Calculated properties

Q: What does HSE06-D3(BJ)//r2SCAN+rVV10 give for the etch step *Ga + *OH + HBr(g) → *Ga-Br + H2O(g) (HBr turning OH into H2O) on hydroxylated β-Ga2O3(010), with 5.8 terminal OH and 5.8 bridging OH per nm² (1.37 nm² cell) (remark: not checked against measurements; a barrierless path may exist; a better way to the gas may need less; a higher saddle may lie on the way; the saddle covers only a later part of the step)?
A: The effective activation energy E_a,eff (largest rise from any state to any subsequent state, desorption included) is 1.25 eV.

Task: estimate the r2SCAN+rVV10 on rescaled rev-vdW-DF2 geometries result for H diffusion into the Rh(100) surface (weakest-bound atom of a 15.5 atoms/nm² H adlayer (9 per supercell), from its preferred adsorption site to its preferred subsurface site in the top 2.15 Å, others still adsorbed) (remark: not checked against measurements).
Answer: overall electronic energy barrier (w/o ZPVE) 0.91 eV

Task: estimate the RPBE on rescaled rev-vdW-DF2 geometries result for inward hopping of F at the Si termination of tetragonal MoSi2(112) (weakest-bound atom of a 4.8 atoms/nm² F adlayer (4 per supercell), from its preferred adsorption site to its preferred subsurface site in the top 2.15 Å, others still adsorbed) (remark: not checked against measurements; the highest saddle may be that of a move along the surface; the saddle leads to a state with a displaced host atom).
Answer: overall electronic energy barrier (w/o ZPVE) 4.91 eV

Task: estimate the rev-vdW-DF2//r2SCAN+rVV10 result for the etch step (*O)3Si(OCH3) + HF(g) + NH3(g) → (*O)2SiF(OCH3) + *OH + NH3(g) (HF breaking the Si-O back bond, with NH3 as the proton's relay) on α-SiO2 (cristobalite) (101) functionalized with 4.9 OCH3 groups per nm² (simulation cell of 1.63 nm²) (remark: r2SCAN+rVV10 missed its lab check on barriers; a better way to the gas may need less).
Answer: effective activation energy E_a,eff (largest rise from any state to any subsequent state, desorption included) 1.55 eV